{"compound": "neptunium iridium germanide (NpIr2Ge2)", "space_group": "I4/mmm", "method": "TASK", "net magnetic moment μ [Bohr magnetons per atom]": 0.88}
{"compound": "Co-Cu-Pd compound Co10CuPd", "space_group": "P-6m2", "method": "DFT (PBEsol)", "net magnetic moment μ [Bohr magnetons per atom]": 1.40}
{"compound": "Gd2O3", "space_group": "P63/mmc", "method": "PBEsol+SOC", "net magnetic moment μ [Bohr magnetons per atom]": 2.78}
{"compound": "NbVBr6", "space_group": "Fm-3m", "system": "at 3 GPa", "method": "DFT (LDA)", "net magnetic moment μ [Bohr magnetons per atom]": 0.24}
{"compound": "neptunium chloride (NpCl3)", "space_group": "P63/m", "method": "PBEsol+SOC", "net magnetic moment μ [Bohr magnetons per atom]": 0.92}
{"compound": "erbium palladium arsenide (ErPdAs2)", "space_group": "P4/nmm", "method": "DFT (PBEsol)", "remark": "not the ground state", "net magnetic moment μ [Bohr magnetons per atom]": 0.63}
{"compound": "FeMn2Si2", "space_group": "Immm", "method": "vdW-DF-cx", "net magnetic moment μ [Bohr magnetons per atom]": 1.32}
{"compound": "Cs2FeBrF6", "space_group": "I4/mmm", "system": "uniaxial [110] strain of +1.2%", "method": "DFT (PBEsol)", "net magnetic moment μ [Bohr magnetons per atom]": 0.50}
{"compound": "iron zirconium germanide (Fe6ZrGe4)", "space_group": "R-3m", "system": "120° spin structure", "method": "DFT (LDA)", "net magnetic moment μ [Bohr magnetons per atom]": 0.00}
{"compound": "Ni-Co compound Ni7Co", "space_group": "R-3m", "system": "keeping the Mn7Co lattice", "method": "DFT (r2SCAN)", "remark": "doubtful: a control may not isolate what it is meant to, or may not be quite as described", "net magnetic moment μ [Bohr magnetons per atom]": 0.87}
{"compound": "iron cobalt carbide (FeCoC)", "space_group": "P2/m", "system": "spin spiral, turn angle 90°", "method": "DFT (PBEsol)", "net magnetic moment μ [Bohr magnetons per atom]": 0.00}
{"compound": "Mn-Fe-Pd-Ni compound MnFePdNi", "space_group": "Pmmm", "method": "MS2", "net magnetic moment μ [Bohr magnetons per atom]": 0.00}
{"compound": "Pt3Ir2Co5", "space_group": "P3m1", "system": "+2.25% biaxial strain in the (0001) plane, other dimensions held", "method": "DFT (r2SCAN)", "net magnetic moment μ [Bohr magnetons per atom]": 1.17}
{"compound": "Mn-Fe-Ni compound Mn2Fe2Ni3", "space_group": "Imm2", "method": "DFT (PBEsol)", "remark": "doubtful", "net magnetic moment μ [Bohr magnetons per atom]": 0.22}
{"compound": "rubidium copper manganese telluride (RbCuMnTe2)", "space_group": "I-4m2", "method": "DFT (PBEsol)", "net magnetic moment μ [Bohr magnetons per atom]": 0.99}
{"compound": "cesium manganese bromide (CsMnBr3)", "space_group": "Pm-3m", "method": "DFT (r2SCAN)", "net magnetic moment μ [Bohr magnetons per atom]": 0.00}